Calculated properties

| compound | space group | functional | result | measured |
|---|---|---|---|---|
| ZnMoN2 | R3m | AFQMC on cohesion (against r²SCAN) | cohesive energy correction ΔE_coh from AFQMC 0.25 eV per atom | - |
| CoLaO3 | Pnma, orthorhombic | r²SCAN+U | G 70 GPa; Young's modulus 184 GPa | CoLaO3 (R-3c): Young's modulus = 83 GPa (ceramic) |